With r²SCAN, we obtain for AlGa<sub>7</sub>N<sub>5</sub>As<sub>3</sub> (space group P3m1, no. 156) (-1.5% equibiaxial strain in (0001)) an average DOS within approximately ±0.4 eV of the Fermi level of 0.074 states/eV per atom, a strain energy of 5.720 meV per atom and an average of the two in-plane principal stresses (tension taken as positive) of -4.136 GPa.